Computed values

4H-silicon carbide, point defect Re$_{\mathrm{Si}}$, on the quasi-cubic site of Si, net spin 1 μB at charge +2 and 2 μB at charge +1
functional: DD-r²SCAN
remark: such values missed their lab check
emission width at 0 K (electron capture at charge +2): 0.41 eV

CF$_3$ on the (101) face of low-cristobalite SiO$_2$ bearing 4.9 single silanol groups per nm², coverage 0.61 per nm², reacted: split into CHOF2 (with OH from the surface, unbound) and F (on Si), 1 C-F bond opened
functional: r²SCAN+rVV10
remark: this method missed its lab check; other products may be lower
reactive adsorption energy from the gas (negative if exothermic): -1.11 eV